Computed values

cubic BaO(100)/cubic SrO(100) interface / r2SCAN+rVV10 / separation work 0.532 J m⁻² / shortest nearest-neighbor distance across the interface 2.74 Å / interfacial dipole energy -0.120 eV
cubic InP(110)/cubic ZnTe(110) interface / r2SCAN+rVV10 / separation work 1.25 J m⁻² / shortest nearest-neighbor distance across the interface 2.33 Å / interfacial dipole energy -0.0463 eV
F-43m GaAs(100) on P42/nmc ZrO2(001) / r2SCAN+rVV10 / separation work 0.516 J m⁻² / shortest nearest-neighbor distance across the interface 1.96 Å / interfacial dipole energy 0.454 eV
benitoite-type BaTiSi₃O₉(0001)/trigonal La₂O₃(0001) interface / r2SCAN+rVV10 / separation work 3.16 J m⁻² / shortest nearest-neighbor distance across the interface 1.60 Å / interfacial dipole energy 0.485 eV
cubic RbCl(100)/orthorhombic SrH₂(100) interface / r2SCAN+rVV10 / separation work 0.243 J m⁻² / shortest nearest-neighbor distance across the interface 2.78 Å / interfacial dipole energy -1.60 eV
hexagonal NbN(10-11)/orthorhombic Pd₃Te₂(010) interface / r2SCAN+rVV10 / separation work 2.94 J m⁻² / shortest nearest-neighbor distance across the interface 2.12 Å / contact potential difference (CPD) -1.00 eV
Fm-3m CaF2(111) on R3m MoS2(0001) / r2SCAN+rVV10 / separation work 0.248 J m⁻² / shortest nearest-neighbor distance across the interface 3.08 Å / interfacial dipole energy 0.127 eV
rhombohedral RbHoSe₂(10-11)/hexagonal ZnO(10-10) interface / r2SCAN+rVV10 / separation work 0.619 J m⁻² / shortest nearest-neighbor distance across the interface 2.31 Å / interfacial dipole energy -1.58 eV
cubic La(111)/hexagonal Ru(0001) interface / r2SCAN+rVV10 / separation work 3.55 J m⁻² / shortest nearest-neighbor distance across the interface 2.61 Å / contact potential difference (CPD) -1.75 eV
Pbcn FeAl3Si2(001) on Fm-3m Au(111) / r2SCAN+rVV10 / separation work 3.20 J m⁻² / shortest nearest-neighbor distance across the interface 2.44 Å / contact potential difference (CPD) -0.650 eV
cubic MgS(100)/scheelite-type CaZnF₄(001) interface / r2SCAN+rVV10 / separation work 1.36 J m⁻² / shortest nearest-neighbor distance across the interface 1.94 Å / interfacial dipole energy -1.03 eV
interface between Pd(111) and In₂O₃(0001) (corundum structure) / r2SCAN+rVV10 (remark: this method failed a lab check: a work of adhesion's change between two substrates) / ideal work of separation (W_sep) 1.40 J m⁻² / work of adhesion (capped at twice the metal surface energy) 1.40 J m⁻² / contact angle (CA) 105 degrees
cubic NaCl(110)/cubic GaSb(110) interface, lattice match 2 / r2SCAN+rVV10 / separation work 0.192 J m⁻² / shortest nearest-neighbor distance across the interface 2.48 Å / interfacial dipole energy -0.783 eV
Pbcn Mo2C(010) on Pmc21 AlGaN2(010) [wurtzite (10-10)] / r2SCAN+rVV10 (remark: this method failed a lab check: work of separation) / separation work 3.20 J m⁻²
tetragonal SnO(001)/cubic CuBr(110) interface / r2SCAN+rVV10 / separation work 0.402 J m⁻² / shortest nearest-neighbor distance across the interface 2.48 Å / interfacial dipole energy -1.04 eV
NaCl-type KH(110)/low-pressure Mg₃BN₃(10-10) interface / r2SCAN+rVV10 / separation work 0.904 J m⁻² / shortest nearest-neighbor distance across the interface 1.83 Å / interfacial dipole energy -1.49 eV
rhombohedral MgTiO₃(10-14)/cubic GeTe(110) interface / r2SCAN+rVV10 / separation work 0.517 J m⁻² / shortest nearest-neighbor distance across the interface 1.93 Å / interfacial dipole energy -0.192 eV
bilayer Nb2AgS4 / r2SCAN+rVV10 (remark: this method failed a lab check: work of separation) / interfacial work of separation 0.400 J m⁻²
cubic CsAu(110)/rhombohedral Al₂O₃(0001) interface / r2SCAN+rVV10 / separation work 1.15 J m⁻² / shortest nearest-neighbor distance across the interface 2.50 Å / interfacial dipole energy -1.25 eV
P-43m Cu3TaS4(110) on I-42d CuGaS2(110) / r2SCAN+rVV10 / separation work 0.809 J m⁻² / shortest nearest-neighbor distance across the interface 2.18 Å / interfacial dipole energy -0.341 eV
NaCl-type ThP(100)/tetragonal TiAl(110) interface / r2SCAN+rVV10 / separation work 2.40 J m⁻² / shortest nearest-neighbor distance across the interface 2.57 Å / contact potential difference (CPD) -1.20 eV
monoclinic Bi₂Se₃O₁₀(100)/cubic InP(111)B interface / r2SCAN+rVV10 / separation work 0.914 J m⁻² / shortest nearest-neighbor distance across the interface 1.55 Å / interfacial dipole energy -0.0336 eV
orthorhombic CaTiO₃(001)/orthorhombic GdScO₃(100) interface / r2SCAN+rVV10 / separation work 2.94 J m⁻² / shortest nearest-neighbor distance across the interface 1.95 Å / interfacial dipole energy 0.0543 eV
Fm-3m Au(111) on P-3m1 CaMg2As2(0001) / r2SCAN+rVV10 (remark: this method failed a lab check: work of separation) / separation work 1.39 J m⁻²